First-principles data

DFT (r2SCAN) run on GaAs in F-43m, As vacancy at the perfect screw dislocation, Burgers vector 1/2⟨110⟩, line along ⟨110⟩, core structure: glide set, reconstructed with a double period, one defect per 16.0 Å of line finished: distance of the lowest-energy site from the dislocation core centre, charge state -1 = 0.7 Å, percentage excess in Voronoi volume, in the pristine core, at its preferred site in charge state -1 = 5.6 %